First-principles data

Ca3LaPd4 in P4/mmm, barium substituting for lanthanum (Ba_{La}), 1-in-4 replacement
functional: r²SCAN+SOC
remark: doubtful
near-Fermi-level density of states (DOS, window half-width ≈ 0.4 eV): 0.327 states/eV per atom

MgSc2SnO6 in P-3m1, (10-10) slab, 11.6-Å-thick slab
functional: mBEEF
remark: doubtful: it includes the strain energy of another functional's geometry
surface energy: 0.69 J m-2

KAuBr3, (100)-cut slab, ~11 Å thick, indexed on the ordered crystal's axes
functional: HISS
theoretical direct gap Eg,dir: 1.081 eV

HfS2 in R-3m
functional: r²SCAN+D3(BJ)
hole effective mass (harmonic mean over directions): 0.777 m₀

LaHg2Tl in Fm-3m, neutral thallium monovacancy (V_{Tl}), vs. pure elements, 32 atoms/cell
functional: PBEsol
formation energy: 0.96 eV

Ta3W3Mo2 in Immm
functional: PET-OMat-S (machine-learned potential)
wavenumber of the lowest-lying optical phonon at the Brillouin zone centre (negative if imaginary): 84.39 1/cm

D022 VPd3 in I4/mmm, niobium substituting for vanadium (Nb_{V}), 1-in-8 replacement
functional: PBEsol
remark: doubtful
energy of substitution: -0.78 eV

Ba3Ti2MnO9 in P-3m1, neutral titanium-on-barium antisite defect (Ti_{Ba}) (site 1 of 2), 45-atom simulation cell
functional: r²SCAN0
total magnetic moment per cell: 11 μB
maximum atom-resolved spin moment: 2.874 μB

Ba2Au6Ge3 in P31m, neutral germanium monovacancy (V_{Ge}), 33-atom simulation cell
functional: r²SCAN
near-Fermi-level density of states (DOS, window half-width ≈ 0.4 eV): 0.346 states/eV per atom

Au3In3BiSb2 in P3m1, (11-20) slab, 4.6-Å-thick slab
functional: r²SCAN
remark: doubtful: it includes the strain energy of another functional's geometry
surface energy: 0.44 J m-2

YScCSe in R3m, (11-20) surface, 3.6 Å film
functional: HSE06
theoretical direct gap Eg,dir: 1.988 eV

Ta9Re2Si16 in C2, middle dopant pair
functional: r²SCAN
near-Fermi-level density of states (DOS, window half-width ≈ 0.4 eV): 0.353 states/eV per atom
pair association energy (negative favors association): -1.003 eV

RuCoNi in I4mm, (110) slab, 10.8-Å-thick slab
functional: HSE06
remark: doubtful: it includes the strain energy of another functional's geometry
surface energy: 1.92 J m-2

La2Ni3PtGe4 in P-4m2
functional: r²SCAN
unit cell dimension a: 4.213 angstrom
length of lattice vector c: 9.902 angstrom
density: 8.876 g/cm^3
average nearest-neighbour interatomic distance: 2.589 angstrom
Ge–neighbour distance averaged over the 4 closest atoms: 2.448 angstrom

Y5P4Sb in R-3m, Si substituting for P (site 1 of 2), 1 in 12
functional: MACE-MPA-0 (machine-learned potential)
energy of substitution: 2.31 eV

Rh4InSe8 in F-43m, (001) slab, 5.3-Å-thick slab
functional: r²SCAN
average nearest-neighbour interatomic distance: 2.437 angstrom
slab thickness between the outermost nuclei: 3.222 angstrom
minimum interatomic distance: 2.374 angstrom

Hf2NbAl in P4/mmm, neutral Al vacancy, 32-atom cell, from the pure elements
functional: HSE06
remark: doubtful: it includes the strain energy of another functional's geometry
formation energy: 3.01 eV

Ca2Au2PSb in P3m1, (11-20) slab, 8.9-Å-thick slab
functional: PET-OMat-S (machine-learned potential)
surface energy: 0.53 J m-2

AuGaTe2 in P1, cadmium substituting for gallium (Cd_{Ga}) (next to 1 Au and 4 Te), 1-in-8 replacement
functional: LDA
remark: doubtful: it includes the strain energy of another functional's geometry
energy of substitution: 0.12 eV

Rh3Te8 in R-3, iodine substituting for tellurium (I_{Te}) (4-fold site), 1-in-24 replacement
functional: PET-OMat-S (machine-learned potential)
energy of substitution: 0.78 eV

IrPtSn4 in P4/mmm, (101) surface, 3.7 Å film
functional: r²SCAN+rVV10
E_vac − EF: 4.18 eV

Mg2V2O7 in C2/c, Cu substituting for Mg, 1 in 8
functional: r²SCAN
total magnetic moment per cell: 1 μB
maximum atom-resolved spin moment: 0.689 μB

Pb7Se3Te4 in Cm, neutral Se vacancy (site 2 of 3), 42-atom cell, from the pure elements
functional: MACE-MPA-0 (machine-learned potential)
formation energy: 1.75 eV

FeCo7Pd4 in P3m1, zinc substituting for cobalt (Zn_{Co}) (site 1 of 7), with 14.3% zinc
functional: PBEsol
unit cell dimension a: 2.618 angstrom
length of lattice vector c: 24.80 angstrom
⟨dNN⟩ (dopant site, 12-fold coordination): 2.604 angstrom
ΔV_atom/V_atom: 1.546 %